Computed values

1. HfZr2O6 (space group P-3m1): DFT-PBEsol harmonic average of the effective mass of holes over crystal directions 0.700 m_e
2. MgLa2ZrO6 (space group R-3), +1% equibiaxial strain in (0001): GAM harmonic average of the effective mass of holes over crystal directions 1.201 m_e, energy relative to the unstrained structure 1.990 meV per atom, ⟨σ∥⟩ (tension positive) 3.054 GPa
3. HfZrS3Se (space group Cm): HLE17 harmonic average of the effective mass of holes over crystal directions 0.542 m_e
4. ZnAlInS2Te2 (space group C2): DFT-PBEsol harmonic average of the effective mass of holes over crystal directions 0.295 m_e
5. KBa2O6I (space group R-3): GAM harmonic average of the effective mass of holes over crystal directions 2.733 m_e, median photon energy hν for optical transitions 8.706 eV
6. CaAl2S4 (space group I422): DFT-PBEsol (remark: doubtful) harmonic average of the effective mass of holes over crystal directions 1.091 m_e
7. ScPb2TaO6 (space group P4/mmm), 16 GPa: DFT (r2SCAN) (remark: doubtful) harmonic average of the effective mass of holes over crystal directions 0.470 m_e
8. Mg2ZnHgSSe3 (space group Pm), 4 GPa: DFT (r2SCAN) harmonic average of the effective mass of holes over crystal directions 0.358 m_e
9. C10H3Br2Cl2IN2 (space group P1): rVV10 (remark: doubtful) harmonic average of the effective mass of holes over crystal directions 5.793 m_e
10. O1-NiO2: MGGAC (remark: doubtful) harmonic average of the effective mass of holes over crystal directions 2.167 m_e
11. tetragonal LaVO4 (space group I41/amd): rSCAN (remark: doubtful) harmonic average of the effective mass of holes over crystal directions 1.546 m_e
12. CaBi2HfO6 (space group P-6m2): mBEEF (remark: doubtful) harmonic average of the effective mass of holes over crystal directions 2.993 m_e
13. K3Ag2AuAs2 (space group P2/c): DFT-PBEsol harmonic average of the effective mass of holes over crystal directions 0.404 m_e, relative energy vs. C2/m ordering -0.008 meV per atom
14. Hf3TiO8 (space group Cmmm), on the lattice of Hf3ZrO8: DFT-PBEsol (remark: doubtful) harmonic average of the effective mass of holes over crystal directions 0.687 m_e
15. LuSiO (space group R-3m): DFT (r2SCAN) harmonic average of the effective mass of holes over crystal directions 0.614 m_e, median photon energy hν for optical transitions 4.178 eV
16. CdIn2SiO6 (space group R3), R3 chemical order, 62% hetero-pairs: DFT (r2SCAN) (remark: doubtful) harmonic average of the effective mass of holes over crystal directions 2.640 m_e
17. Cd3S2Te (space group Cm), +1.5% biaxial strain in the (001) plane: DFT-PBEsol harmonic average of the effective mass of holes over crystal directions 0.202 m_e, energy relative to the unstrained structure 2.970 meV per atom, ⟨σ∥⟩ (tension positive) 1.284 GPa
18. PbH3BrClF (space group Pnma): SOGGA11 harmonic average of the effective mass of holes over crystal directions 3.602 m_e
19. Pb2MgSeTe2 (space group I4/mmm): DFT-PBEsol (remark: doubtful) harmonic average of the effective mass of holes over crystal directions 0.125 m_e
20. MgHCl (space group P63/mmc), +0.75% biaxial strain in the (11-20) plane: DFT-PBEsol harmonic average of the effective mass of holes over crystal directions 0.784 m_e, energy relative to the unstrained structure 0.181 meV per atom, ⟨σ∥⟩ (tension positive) 0.377 GPa
21. SrS3 (space group Aea2), -1.2% biaxial strain in the (001) plane: vdW-DF3-opt1 harmonic average of the effective mass of holes over crystal directions 0.763 m_e
22. HfAl2F8 (space group C2/m), +1% biaxial strain in the (010) plane: GLLB-SC (remark: doubtful) harmonic average of the effective mass of holes over crystal directions 2.754 m_e
23. Ba2LaTaO6 (space group R-3), +1.5% uniaxial strain along [1-100], other dimensions held: hybrid DFT (HSE06) (remark: doubtful) harmonic average of the effective mass of holes over crystal directions 1.787 m_e
24. BaPb2Te3 (space group P-3m1), +0.5% equibiaxial strain in (0001): GLLB-SC harmonic average of the effective mass of holes over crystal directions 0.371 m_e
25. TiSOCl6 (space group P-1), at 1 GPa: r2SCAN+D3(BJ) harmonic average of the effective mass of holes over crystal directions 2.336 m_e
26. YBiC3N6 (space group Cm): TASK harmonic average of the effective mass of holes over crystal directions 0.356 m_e, median photon energy hν for optical transitions 6.770 eV
27. Bi2WO6 (space group Aea2), +2% equibiaxial strain in (100): DFT-PBEsol harmonic average of the effective mass of holes over crystal directions 3.287 m_e, energy relative to the unstrained structure 4.184 meV per atom, ⟨σ∥⟩ (tension positive) 2.341 GPa
28. Ca2GeO4 (space group Ama2): SCAN harmonic average of the effective mass of holes over crystal directions 1.196 m_e
29. Mg3Sn2ZnO6 (space group P4mm), 6 GPa: r2SCAN+D3(BJ) (remark: doubtful) harmonic average of the effective mass of holes over crystal directions 1.594 m_e
30. Li2ZnBr2I2 (space group P1), +1% uniaxial strain along [010]: DFT-PBEsol harmonic average of the effective mass of holes over crystal directions 0.999 m_e, energy relative to the unstrained structure 0.091 meV per atom, uniaxial stress σ (positive in tension) 0.098 GPa
31. C6H8N2O2S (space group P2_1/c): vdW-DF-C09 (remark: doubtful) harmonic average of the effective mass of holes over crystal directions 4.059 m_e
32. zinc-blende CdS (space group F-43m), +2.25% shear strain between [110] and [001]: r2SCAN+D4 harmonic average of the effective mass of holes over crystal directions 0.384 m_e, energy relative to the unstrained structure 1.015 meV per atom, tangential stress 0.573 GPa [experimental value: unstrained CdS (phase not stated): hole mass 0.8 m_e (weighted average)]